DFT results

B transport along the symmetric Σ13 (431)[-111] tilt grain boundary in bcc Mo; r²SCAN (remark: this method missed its lab check); energy of the substitutional B above the most stable state of B there 1.12 eV; energy of the interstitial B above the most stable state of B there 0.00 eV
B diffusion along the coincidence interface of Rh(111) with N-terminated wurtzite AlN(000-1), matched at 4:3 surface cells, rotated by 30°, AlN strained by -0.1% and -0.1%; r²SCAN (remark: this method missed its lab check; an idealized interface); energy of the substitutional B above the most stable state of B there 0.27 eV; energy of the interstitial B above the most stable state of B there 0.00 eV